Within HSE06, N on O's site near the interface of amorphous SiO2 on amorphous InGaZnO4 (model 2) (3.5 Å into the amorphous InGaZnO4 from interface 1) (remark: one site in one model; shallow levels aren't counted) is found to have a q(E_F = E_VBM), a-InGaZnO4 of 1 e and a defect charge state with the Fermi level at the conduction band edge of amorphous InGaZnO4 of -1 e.
Within HSE06, interstitial O atom in the vicinity of the a-Al2O3/a-InGaZnO4 interface (5.3 Å into the amorphous InGaZnO4 from interface 2, bonded to 1 Ga + 1 O + 1 Zn at charge +2, bonded to 1 Ga + 2 In at charge -2) (remark: one site in one model; shallow levels aren't counted; the defect moves or rebonds away from this site; its depth differs with its charge) is found to have a q(E_F = E_VBM), a-InGaZnO4 of 2 e and a defect charge state with the Fermi level at the conduction band edge of amorphous InGaZnO4 of -2 e.